Computed values

GGA-PBEsol predicts that rock-salt scandium mononitride has an electronic density of states near the Fermi level (within about 0.4 eV) of 0.041 states/eV per atom.

PBE+D3(BJ) predicts that CdSnGe<sub>2</sub>Te<sub>2</sub> (space group R3m) has an electronic density of states near the Fermi level (within about 0.4 eV) of 0.268 states/eV per atom.

DFT-LDA gives 1T-tantalum(IV) sulfide (space group P-3m1) an electronic density of states near the Fermi level (within about 0.4 eV) of 0.461 states/eV per atom.

DFT-LDA predicts that Ru<sub>7</sub>Au (space group Pmm2) (far pair) has an electronic density of states near the Fermi level (within about 0.4 eV) of 1.010 states/eV per atom.

r2SCAN+SOC gives SnSi<sub>2</sub> (space group C2/m) an electronic density of states near the Fermi level (within about 0.4 eV) of 0.117 states/eV per atom.

r²SCAN predicts that a Bi atom occupying a Se lattice site (next to 3 Ta) in TaMoSe<sub>4</sub> (space group P-6m2) (1 in 16) has an electronic density of states near the Fermi level (within about 0.4 eV) of 0.275 states/eV per atom.

DFT-LDA gives AlB2-type scandium diboride an electronic density of states near the Fermi level (within about 0.4 eV) of 0.299 states/eV per atom.

GGA-PBEsol gives a neutral Hf-on-Ti antisite (site 2 of 2) in HfTi2WSi8 (space group Pm) (24-atom cell) an electronic density of states near the Fermi level (within about 0.4 eV) of 0.379 states/eV per atom.

GGA-PBE gives Ti<sub>2</sub>CrMo<sub>3</sub>N<sub>6</sub> (space group P-31m) an electronic density of states near the Fermi level (within about 0.4 eV) of 0.389 states/eV per atom.

LAK predicts that the neutral As vacancy in rock-salt aluminum arsenide (space group Fm-3m) (54-atom cell) (remark: doubtful) has an electronic density of states near the Fermi level (within about 0.4 eV) of 0.239 states/eV per atom.

GGA-PBE predicts that α-titanium (under +2.4% of biaxial strain in the (0001) plane) has an electronic density of states near the Fermi level (within about 0.4 eV) of 1.285 states/eV per atom.

DFT-LDA predicts that Ti2Se3Te (space group P3m1) has an electronic density of states near the Fermi level (within about 0.4 eV) of 0.618 states/eV per atom.

rev-vdW-DF2 gives PbGa<sub>2</sub>GeTe<sub>2</sub> (space group C2/m) an electronic density of states near the Fermi level (within about 0.4 eV) of 0.131 states/eV per atom.

GGA-PBE predicts that an In atom occupying a Si lattice site (next to 2 Co, 2 Ni and 6 Si) in CoNi<sub>4</sub>Si<sub>10</sub> (space group Immm) (5% In) (remark: doubtful: the average over energy may be far from the value at the Fermi level itself, and can even change the other way) has an electronic density of states near the Fermi level (within about 0.4 eV) of 0.241 states/eV per atom.

GGA-PBE gives a Pb atom occupying a Ti lattice site (site 2 of 2) in ordered Hf<sub>0.25</sub>Ti<sub>0.75</sub>N (space group R-3m) (1 in 12) an electronic density of states near the Fermi level (within about 0.4 eV) of 0.414 states/eV per atom.

GGA-PBEsol predicts that a Sc atom occupying a Lu lattice site in LuIn<sub>3</sub> (space group Pm-3m) (1 in 8) (remark: doubtful) has an electronic density of states near the Fermi level (within about 0.4 eV) of 0.371 states/eV per atom.

SCAN gives C15 ZrV<sub>2</sub> (space group Fd-3m) an electronic density of states near the Fermi level (within about 0.4 eV) of 1.775 states/eV per atom.

GGA-PBEsol gives Ag substituting for Cu (site 2 of 2) in Cu3CdAl8 (space group Cmmm) (1 in 6) an electronic density of states near the Fermi level (within about 0.4 eV) of 0.272 states/eV per atom.

RPBE gives a neutral As vacancy in In2NAs (space group P-4m2) (32-atom cell) (remark: doubtful) an electronic density of states near the Fermi level (within about 0.4 eV) of 0.169 states/eV per atom.

r²SCAN gives neutral H in an interstitial position in gold (Au) (27-atom cell) (remark: doubtful) an electronic density of states near the Fermi level (within about 0.4 eV) of 0.285 states/eV per atom.

r²SCAN gives a neutral Al vacancy (site 4 of 4) in CuAl7 (space group C2/m) (24-atom cell) an electronic density of states near the Fermi level (within about 0.4 eV) of 0.381 states/eV per atom.

GGA-PBE predicts that a Sb atom occupying a Si lattice site (9-fold site) in α-pentatantalum trisilicide (16.7% Sb) has an electronic density of states near the Fermi level (within about 0.4 eV) of 0.435 states/eV per atom.

GGA-PBEsol predicts that a neutral Ru-on-Sb antisite in Ru3Sb (space group Pm-3m) (32-atom cell) has an electronic density of states near the Fermi level (within about 0.4 eV) of 1.344 states/eV per atom.

GGA-PBE predicts that titanium mononitride (TiN) has an electronic density of states near the Fermi level (within about 0.4 eV) of 0.431 states/eV per atom and a frequency of the highest optical mode at Γ in the computed cell of 545.0 cm⁻¹.